HSE06 predicts that CdF$_6$Ni (space group R-3) (+2% axial strain along [0001] at fixed cross-section) (remark: doubtful: two programs disagree under PBEsol) has an effective mass of electrons of 2.64 m0. r2SCAN predicts that CrN$_4$TiW$_2$ (space group P-6m2) has a D(E) averaged from about 0.4 eV below to about 0.4 eV above E$_F$ of 0.468 states/eV per atom and an energy difference ΔE with respect to the P3m1 arrangement having 9% dissimilar-atom pairs of -110.7 meV per atom.